DFT results

crystal & space group & case & method & BSE core-exciton binding energy of the first Li K-edge peak [eV] & X-ray linear dichroism (XLD) at the lithium K edge [Mb] \\
\hline
ordered K$_{0.75}$Li$_{0.25}$Br & No. 167 & element: Li & BSE on r2SCAN & 2.4 & 22.00 \\